Calculated properties

- polar orthorhombic (Pca21) ZrO2 with Y on 6.25% of the cation sites and Nb on 6.25% of the cation sites, (001) film at 0% biaxial strain, one quasi-random Zr28Y2Nb2O64 cell, uniform polarization reversal through the tetragonal structure: DFT (PBEsol) (remark: not checked against measurements) energy barrier for polarization reversal 32.7 meV per formula unit, energy of the switched state relative to the initial state, with the dopant sites unchanged -3.1 meV per formula unit, Ps = ΔP/2 along the c axis 53.7 μC cm⁻²
- SiO₂ (amorphous, densified), one H2 molecule, at the minimum-energy site of one simulation cell, centre 2.64 Å from the closest atom of the guest-free glass, closest contact H···O = 2.47 Å: r2SCAN on r2SCAN+rVV10 geometries (remark: not checked against measurements; the glass is a bond-switching model) gas insertion energy E_ins (w.r.t. the free gas, negative for binding) 0.05 eV
- hafnon (HfSiO₄), interstitial B atom (Bᵢ), chemical potentials referenced to the elemental phases: rev-vdW-DF2 with HSE06 band edges (remark: a lower state may be missing; an unsure finite-size correction; not checked against measurements) defect formation energy with EF halfway between the VBM and CBM 2.92 eV, stable charge state q at midgap EF 3 e
- amorphous phase of In-Ga-Zn-O with 2:1:1 cation stoichiometry, H atom (neighbours In at 1.88 Å (which has 4 O), In at 2.26 Å (5 O); nearest O at 2.74 and 2.85 Å) at an O vacancy holding two H (charge +2; as one H on metal and a hydroxyl; the missing O was bonded to 4 In; nearest metals In at 2.0 Å, In at 2.3 Å, In at 2.4 Å, In at 2.7 Å and In at 3.6 Å): LAK on r2SCAN geometries (remark: such values missed their lab check, which had only other elements; a learned potential made the glass) C_Q(²H) 0.042 MHz, electric field gradient asymmetry parameter 0.35
- cubic Mo (Im3̄m), O_i at the pure edge dislocation, b = (1/2)⟨111⟩,, 1/2⟨111⟩(110) slip system, dislocation line along ⟨112⟩, one defect every 7.7 Å along the dislocation: r2SCAN on PBEsol geometries (remark: this method missed its lab check in other metals) defect–dislocation binding energy, positive for attraction 2.23 eV
- gas-phase dissociative ionization e⁻ + HfF4(SMe2) → HfF4⁺ + Me2S + 2 e⁻: PBE0-D3(BJ)//ωB97X-D3(BJ) (remark: not checked against measurements) thermochemical threshold at 0 K 14.62 eV
- wurtzite-type AlN with indium on 16.7% of the cation sites, segregated to every second (0001) plane, relaxed lattice, Al₄₀In₈N₄₈ simulation cell, single ferroelectric domain: hybrid DFT (HSE06) (remark: not checked against measurements) e33 piezoelectric coefficient 1.32 C/m², e31 piezoelectric coefficient -0.57 C/m², e15 piezoelectric coefficient -0.36 C/m², piezoelectric stress constant e31,f of a clamped thin film -0.96 C/m²
- Cl-covered Co(0001) (7.1 Cl atoms per nm² on the terrace), etch step *CoCl2 + *Cl → CoCl3(g) (the Co is an adatom, and takes Cl from the terrace), 0.84 nm² slab cell: RPBE//r2SCAN+rVV10 (remark: not checked against measurements) ΔE_rxn before desorption of the products -0.03 eV, energy change to the adsorbed product in its lowest-energy binding mode found -0.67 eV